First-principles data

According to DFT-PBE, AlCd₂NbS₆ in R3 (biaxially strained by +0.75% in the (112̄0) plane) (remark: doubtful) has a hole conductivity effective mass (directional harmonic mean) of 0.409 m_e.
At the DFT-PBEsol level, NbP₂Ta in Imm2 (biaxially strained by +1% in the (001) plane) shows a strain energy Es of 3.436 meV/atom and an average in-plane stress (tensile positive) of 3.663 GPa.